{"formula": "Ac₂O₂Te", "sg": "I4/mmm", "xc": "r2SCAN", "shear modulus [GPa]": 33, "Young's modulus [GPa]": 86}
{"formula": "Cs₂Mg₁₉Te₂₀", "sg": "P-4m2", "xc": "HSE06", "computed least direct gap [eV]": 2.44}